With hybrid DFT (HSE06), we obtain for the Ta_Ti defect in rutile (titania) (charge 0, spin 1/2, about C2v symmetry, nucleus: Ti with 6 O at 1.86 to 2.03 Å, 2.86 Å from the atom with the most spin, the higher in isotropic coupling's size of 2 such) (remark: hardly checked against measurements for such a metal; the defect's images may have set the spin's place; the orbital term is left out, and may be large) a ⁴⁷Ti anisotropic hyperfine coupling b (A∥ = a + 2b) of -1.02 MHz. Calculations on a Mg_Si-Ti_Si pair in 4H-silicon carbide (No. 186) (4H polytype, charge -1, spin 1/2, on the quasi-cubic site of Si and the quasi-cubic site of Si, about C1 symmetry, nucleus: Ti with 4 C at 1.92 to 2.03 Å, part of the defect, 4.97 Å from the atom with the most spin) with r2SCAN on HSE06 geometries (remark: transition-metal guests' couplings missed their lab check; the orbital term is left out, and may be large; in a test radical the isotropic part was over 25% off the all-electron value) yield a ⁴⁷Ti anisotropic hyperfine coupling b (A∥ = a + 2b) of 0.53 MHz.